DFT results

AgI (I-4m2, #119), neutral Vac_Ag, (001) biaxial strain ε = +3%, 32-atom cell, Ag-rich limit | PBE | defect formation energy: 0.7 eV
Ge2ScSi2V (Amm2, #38), (010) surface plane, 5.4 Å thick layer | PBEsol | WF: 4.3 eV
Cd2HgMg2Te6Zn (C2, #5) | PBE | harmonic average of the effective mass of holes over crystal directions: 0.225 m_e | highest Γ-point phonon frequency of the simulation cell: 272.4 cm⁻¹ | ΔH_mix relative to MgCdHgTe3 (Imm2) and MgCdZnTe3 (Imm2): -1.138 meV/atom
Zr2CoP (P21/m), (010) surface, 5.5 Å film | CHGNet 0.3.0 (machine-learned potential) | γ_surf: 1.3 J m-2
Si | PET-OMat-S (machine-learned potential) | modulus of rigidity (Hill average): 59.83 GPa | Young's modulus (Voigt–Reuss–Hill average): 145.8 GPa | elastic stiffness coefficient c11: 147.1 GPa | elastic stiffness coefficient c12: 55.93 GPa | elastic stiffness coefficient c44: 71.76 GPa | Poisson's ratio (Hill): 0.218 [expt.: shear modulus = 66.6 GPa (isotropic aggregate from single-crystal data), Young's modulus = 160 GPa (298 K), C11 = 166 GPa (diamond, single crystal, pure), C12 = 64.4 GPa (single crystal), C44 = 79.6 GPa (diamond, single crystal, pure), Poisson's ratio = 0.23 (substrate)]
ThSi2-type BaGe2 (I41/amd), (110) surface, 8.3 Å film | BLYP | WF: 2.5 eV
Mg2Y Laves phase | MS2 | DOS within ~0.4 eV of EF: 1.022 states/eV per atom
InGaSSe (P-6m2), N substituting for S, 1 in 8 | PBE+D3(BJ) | a-axis lattice constant: 3.778 angstrom | c-axis length: 15.93 angstrom | average nearest-neighbor distance at the 3-coordinate dopant site: 1.973 angstrom | atomic volume change ΔΩ/Ω0: -3.283 %